Calculated properties

harmonic transition-state theory on rev-vdW-DF2 gives AlHBr* → AlBr* + H* on Mo(110) (remark: this method missed its lab check on barriers; a bond is so stretched that an adsorbate may be little more than its pieces) a lg(k_fwd/s⁻¹) at 200 °C of 11.9, a lg(k_fwd/s⁻¹) at 300 °C of 12.1 and a lg(k_fwd/s⁻¹) at 400 °C of 12.3.
harmonic transition-state theory on rev-vdW-DF2 gives splitting of chemisorbed NH3 into adsorbed NH2 and a hydrogen adatom on Si-terminated NiSi2(111) (remark: this method missed its lab check on barriers) a lg(k_fwd/s⁻¹) at 200 °C of 4.8, a lg(k_fwd/s⁻¹) at 300 °C of 6.1, a lg(k_fwd/s⁻¹) at 400 °C of 6.9, a log10 of the reverse reaction rate per site in s⁻¹ at unit coverages and 300 °C of 2.3 and a base-10 logarithm of the reactive sticking coefficient at 300 °C of -3.2.
harmonic transition-state theory on RPBE//rev-vdW-DF2 predicts that the reaction Ni(acac)2* + H* → Ni(acac)* + Hacac* on Ni/Si-terminated NiSi(111) (Hacac: acetylacetone (enol), acac: acetylacetonate) (remark: an adsorbed state has a lower form, perhaps behind a barrier; only an estimate, as no saddle converged) has a log10(kf/s⁻¹) at 200 °C, per site at unit coverages of 4.5, a log10(kf/s⁻¹) at 300 °C, per site at unit coverages of 5.8 and a log10(kf/s⁻¹) at 400 °C, per site at unit coverages of 6.8.
harmonic transition-state theory on r²SCAN+rVV10//rev-vdW-DF2 gives the reaction CHCHCHC* → CHCHCC* + H* on Al/Ir-terminated IrAl(110) (remark: the same calculation in rev-vdW-DF2 missed its lab check on barriers) a lg(k_fwd/s⁻¹) at 200 °C of 1.3, a lg(k_fwd/s⁻¹) at 300 °C of 3.3, a lg(k_fwd/s⁻¹) at 400 °C of 4.8 and a log10 of the reverse reaction rate per site in s⁻¹ at unit coverages and 300 °C of 0.2.
harmonic transition-state theory on r²SCAN+rVV10//rev-vdW-DF2 gives the reaction CoCl2* + H* → CoCl* + HCl* on Co/Si-terminated CoSi(100) (remark: the same calculation in rev-vdW-DF2 missed its lab check on barriers; the energy of spin polarization is rev-vdW-DF2's; the slab's lower magnetic state isn't used) a log10(kf/s⁻¹) at 200 °C, per site at unit coverages of -5.0, a log10(kf/s⁻¹) at 300 °C, per site at unit coverages of -1.6, a log10(kf/s⁻¹) at 400 °C, per site at unit coverages of 0.7 and a log10 of the reverse reaction rate per site in s⁻¹ at unit coverages and 300 °C of 11.0.
harmonic transition-state theory on rev-vdW-DF2 predicts that the reaction ScBr* → Sc* + Br* on Al/Sc-terminated Al3Sc(111) precovered with 12.1 N per nm² (1.16 nm² cell) (remark: this method missed its lab check on clean surfaces' barriers; the surface itself rearranges; the layer rearranges into a higher form than its reference, and a lower one may exist; the layer has a lower arrangement that the search missed; the barrier may be too high, as the path starts above the reactants' lowest state; the saddle has no imaginary mode on a rigid slab; may include a further rebuilding of the surface) has a lg(k_fwd/s⁻¹) at 200 °C of 2.4, a lg(k_fwd/s⁻¹) at 300 °C of 4.1 and a lg(k_fwd/s⁻¹) at 400 °C of 5.3.
harmonic transition-state theory on RPBE//rev-vdW-DF2 predicts that CH3OH* → CH2OH* + H* on Ru(0001) has a lg(k_fwd/s⁻¹) at 200 °C of 4.2, a lg(k_fwd/s⁻¹) at 300 °C of 5.5, a lg(k_fwd/s⁻¹) at 400 °C of 6.5, a log10 of the reverse reaction rate per site in s⁻¹ at unit coverages and 300 °C of 6.2 and a base-10 logarithm of the reactive sticking coefficient at 300 °C of -9.9.
harmonic transition-state theory on optB88-vdW//rev-vdW-DF2 predicts that the reaction Cu(CF3C(O)CC(CF3)O)(hfac)* → Cu(hfac)* + CF3C(O)CC(CF3)O* on Al-terminated θ-CuAl2(001) (hfac: hexafluoroacetylacetonate) (remark: the same calculation in rev-vdW-DF2 missed its lab check on barriers; the saddle has no imaginary mode on a rigid slab; the surface itself rearranges; further bonds break past the saddle) has a lg(k_fwd/s⁻¹) at 200 °C of 5.3, a lg(k_fwd/s⁻¹) at 300 °C of 6.7, a lg(k_fwd/s⁻¹) at 400 °C of 7.7 and a log10 of the reverse reaction rate per site in s⁻¹ at unit coverages and 300 °C of -2.0.
harmonic transition-state theory on rev-vdW-DF2 predicts that the reaction SiH2N(CH3)2* → N(CH3)2* + SiH2* on Si/Ti-terminated C54-TiSi2(131) (axes a < b < c) (remark: this method missed its lab check on barriers) has a lg(k_fwd/s⁻¹) at 200 °C of 10.5, a lg(k_fwd/s⁻¹) at 300 °C of 11.0, a lg(k_fwd/s⁻¹) at 400 °C of 11.3 and a log10 of the reverse reaction rate per site in s⁻¹ at unit coverages and 300 °C of 9.5.
harmonic transition-state theory on RPBE//rev-vdW-DF2 predicts that hfac ligand transfer from SiHOC(CF3)(CHC(CF3)(O))* to the Rh(111) surface to give SiH* (hfac: hexafluoroacetylacetonate) has a lg(k_fwd/s⁻¹) at 200 °C of 6.9, a lg(k_fwd/s⁻¹) at 300 °C of 8.0, a lg(k_fwd/s⁻¹) at 400 °C of 8.7 and a log10 of the reverse reaction rate per site in s⁻¹ at unit coverages and 300 °C of 9.4.
harmonic transition-state theory on RPBE//rev-vdW-DF2 gives the reaction CHNH* → CNH* + H* on Ir(111) a lg(k_fwd/s⁻¹) at 200 °C of 3.9, a lg(k_fwd/s⁻¹) at 300 °C of 5.5, a lg(k_fwd/s⁻¹) at 400 °C of 6.6 and a log10 of the reverse reaction rate per site in s⁻¹ at unit coverages and 300 °C of 1.7.
harmonic transition-state theory on r²SCAN+rVV10//rev-vdW-DF2 gives the decomposition of Si2H6* to SiH3SiH2* + H* over silicon-terminated tetragonal MoSi2(112) with preadsorbed oxygen (7.3 atoms/nm²) (1.24 nm² cell) (remark: the same calculation in rev-vdW-DF2 missed its lab check on clean surfaces' barriers; the surface itself rearranges; the layer rearranges into a lower form than its reference; the layer has a lower arrangement that the search missed; counts from the reactant's rearranged layer; may include a further rebuilding of the surface; a lower path may have been missed) a lg(k_fwd/s⁻¹) at 200 °C of 8.8, a lg(k_fwd/s⁻¹) at 300 °C of 9.4, a lg(k_fwd/s⁻¹) at 400 °C of 9.9 and a log10 of the reverse reaction rate per site in s⁻¹ at unit coverages and 300 °C of 1.7.
harmonic transition-state theory on r²SCAN+rVV10//rev-vdW-DF2 gives splitting of Ti(NH3)Cl4* into TiCl4* + NH3* on the mixed nitrogen/titanium-terminated TiN(100) surface (remark: the same calculation in rev-vdW-DF2 missed its lab check on barriers; only an estimate, as no saddle converged) a lg(k_fwd/s⁻¹) at 200 °C of 4.4, a lg(k_fwd/s⁻¹) at 300 °C of 6.1 and a lg(k_fwd/s⁻¹) at 400 °C of 7.4.
harmonic transition-state theory on RPBE//rev-vdW-DF2 predicts that the reaction MoBr* + H* → Mo* + HBr* on Mo/N-terminated β-Mo2N(001) (remark: the program warned about an electronic state; probably too high; no saddle, and the path may rise further) has a log10(kf/s⁻¹) at 200 °C, per site at unit coverages of -14.7, a log10(kf/s⁻¹) at 300 °C, per site at unit coverages of -9.6, a log10(kf/s⁻¹) at 400 °C, per site at unit coverages of -6.0 and a log10 of the reverse reaction rate per site in s⁻¹ at unit coverages and 300 °C of 12.2.
harmonic transition-state theory on r²SCAN+rVV10//rev-vdW-DF2 gives the reaction Al(C2H5)2(EtCp)* → Al(C2H5)(EtCp)* + C2H5* on Al/Ni-terminated NiAl(110) (remark: the same calculation in rev-vdW-DF2 missed its lab check on barriers; a bond is so stretched that an adsorbate may be little more than its pieces; the path may not begin at the reactant's pose) a lg(k_fwd/s⁻¹) at 200 °C of 7.9, a lg(k_fwd/s⁻¹) at 300 °C of 8.7 and a lg(k_fwd/s⁻¹) at 400 °C of 9.2.
harmonic transition-state theory on optB88-vdW//rev-vdW-DF2 gives the reaction SiHF* → SiF* + H* on Si-terminated Mo3Si(110) (remark: the same calculation in rev-vdW-DF2 missed its lab check on barriers) a lg(k_fwd/s⁻¹) at 200 °C of 9.8, a lg(k_fwd/s⁻¹) at 300 °C of 10.4 and a lg(k_fwd/s⁻¹) at 400 °C of 10.9.